CdIrNiZr (F-43m); PBEsol; formation energy -0.36 eV per atom
GePb2Te3 (P-3m1), at 4 GPa; HSE06; change in volume -7.242 %
delafossite CuO2Sc (R-3m), -2.4% uniaxial strain along [1-100]; rVV10; energy relative to the unstrained cell 4.390 meV/atom; uniaxial stress, positive in tension -4.191 GPa
Rh4S3Sc4Te (P-43m); PET-OMat-S (machine-learned potential); shear modulus (Hill average) 34.45 GPa; Young's modulus (Hill average) 94.14 GPa; highest zone-centre vibration of the computed cell 287.2 cm⁻¹; energy of mixing from ScRhTe and ScRhS in the F-43m structure 33.22 meV/atom; Poisson's ratio (Hill average) 0.366; longitudinal speed of sound in a polycrystal 5.162 km/s